First-principles data

crystal	space group	method	remark	formation energy [eV per atom]
Cs2KInCl6	Fm-3m	r²SCAN+SOC	doubtful: it includes the strain energy of another functional's geometry	-2.0